{"formula": "monoclinic Al3As6Ga2In", "sg": "Pm", "case": "Pb on the Ga site (site 1 of 2), substituted fraction x = 1/4", "xc": "DFT-PBEsol", "remark": "doubtful", "total magnetic moment per cell [μB]": 0.213, "highest spin magnetic moment among all atomic sites [μB]": 0.024}
{"formula": "Sb2WO6", "sg": "P-1", "case": "Cl substituting for O (site 12 of 12), 1 in 24", "xc": "optB88-vdW", "remark": "doubtful", "total magnetic moment per cell [μB]": 0.105, "highest spin magnetic moment among all atomic sites [μB]": 0.027}
{"formula": "trigonal GeN2Zn", "sg": "P3m1", "case": "neutral Zn antisite on the Ge site, 36 atoms per supercell", "xc": "PBE+D3", "total magnetic moment per cell [μB]": 0.000, "highest spin magnetic moment among all atomic sites [μB]": 0.000}
{"formula": "tetragonal Mg2N4SiSn", "sg": "I-4", "case": "Ga on the Si site, +3% biaxial strain in the (001) plane, 1/4 doping", "xc": "DFT-PBEsol", "total magnetic moment per cell [μB]": 0.916, "highest spin magnetic moment among all atomic sites [μB]": 0.074}
{"formula": "Sr2CuTeO6", "sg": "I4/m", "case": "N substituting for O (5-fold site), 16.7% N", "xc": "DFT-PBEsol", "remark": "doubtful: the moment doesn't fit the electron count, so bands are partly filled on this k-mesh", "total magnetic moment per cell [μB]": 1.843, "highest spin magnetic moment among all atomic sites [μB]": 0.601}
{"formula": "defect chalcopyrite Ga2HgSe4", "sg": "I-4", "case": "neutral Ga monovacancy (site 2 of 2), 35 atoms per supercell", "xc": "DFT-PBEsol", "total magnetic moment per cell [μB]": 0.998, "highest spin magnetic moment among all atomic sites [μB]": 0.125}
{"formula": "orthorhombic AlAsGaP", "sg": "Pmm2", "case": "neutral As monovacancy, 32 atoms per supercell", "xc": "DFT-r2SCAN", "total magnetic moment per cell [μB]": 0.988, "highest spin magnetic moment among all atomic sites [μB]": 0.081}
{"formula": "tetragonal Cl7Mn2Rb3", "sg": "I4/mmm", "case": "O on the Cl site (site 3 of 3), with 14.3% oxygen", "xc": "PBEsol+U", "total magnetic moment per cell [μB]": 9, "highest spin magnetic moment among all atomic sites [μB]": 4.335}
{"formula": "rhombohedral ClCs2F", "sg": "R-3m", "case": "neutral F monovacancy, -1.2% biaxial strain in the (0001) plane of the ordered structure, 28-atom supercell", "xc": "DFT-PBEsol", "remark": "doubtful", "total magnetic moment per cell [μB]": 1.001}
{"formula": "tetragonal KLiSe", "sg": "P4/nmm", "case": "Cd on the Li site, substituted fraction x = 1/16", "xc": "B3LYP+D4", "remark": "doubtful", "total magnetic moment per cell [μB]": 1, "highest spin magnetic moment among all atomic sites [μB]": 0.136}
{"formula": "In2GaAlN4", "sg": "I-4", "case": "Cd substituting for Ga, 1 in 4", "xc": "DFT-PBE", "remark": "doubtful", "total magnetic moment per cell [μB]": 0.333, "highest spin magnetic moment among all atomic sites [μB]": 0.060}
{"formula": "trigonal ordered Sn0.25Si0.25Ge0.5", "sg": "P3m1", "case": "As on the Ge site (site 1 of 6), substituted fraction x = 1/18", "xc": "DFT-PBE", "remark": "doubtful", "total magnetic moment per cell [μB]": 0.250, "highest spin magnetic moment among all atomic sites [μB]": 0.016}
{"formula": "K2PtCl6-type Cl6Rb2Ti", "case": "Ga on the Ti site, substituted fraction x = 1/4", "xc": "WC", "remark": "doubtful", "total magnetic moment per cell [μB]": 0.500, "highest spin magnetic moment among all atomic sites [μB]": 0.027}
{"formula": "orthorhombic HInO2", "sg": "Pmn21", "case": "neutral interstitial F atom, 32 atoms per supercell", "xc": "vdW-DF2", "total magnetic moment per cell [μB]": 1, "highest spin magnetic moment among all atomic sites [μB]": 0.310}
{"formula": "orthorhombic Ir6Pt", "sg": "Immm", "case": "Co on the Pt site, with 14.3% cobalt", "xc": "DFT-PBEsol", "remark": "doubtful", "total magnetic moment per cell [μB]": 1.658}
{"formula": "trigonal AlGa2P3", "sg": "P3m1", "case": "neutral Al monovacancy (site 1 of 2), 36 atoms per supercell", "xc": "DFT-PBE", "remark": "doubtful: the moment doesn't fit the electron count, so bands are partly filled on this k-mesh", "total magnetic moment per cell [μB]": 1.376, "highest spin magnetic moment among all atomic sites [μB]": 0.151}